Calculations on In3Al2Sb5 [I-4m2] with mBEEF yield a calculated band gap of 0.52 eV.

In experiments on CdSe (F-43m), the band gap is 1.7 eV (sphalerite, 300 K, direct). With GLLB-SC, we obtain for zinc-blende CdSe [F-43m] a calculated band gap of 1.38 eV.

Calculations on GeSiN2O [Cm] with PBE0 yield a calculated band gap of 6.16 eV.

Calculations on hexagonal Ni2SbSn [P-6m2] ((0001) in-plane biaxial strain of +2.4%) with AM05 yield a calculated band gap of 0.00 eV.

With LDA, we obtain for tetragonal CGe2Sn3 [I-4m2] (under uniaxial strain of +1% in the [001] direction) a calculated band gap of 0.00 eV.

Calculations on cubic CsF3V with r2SCAN+D3(BJ) yield a calculated band gap of 2.86 eV.

With HSE06, we obtain for orthorhombic Cs3HgRb3Te3Zn2 [Imm2] a calculated band gap of 2.41 eV.

When BN (P63/mmc) is measured, the band gap is 6.4 eV (hexagonal, approximate). Calculations on hexagonal BN with evGW@r2SCAN yield a calculated band gap of 6.71 eV.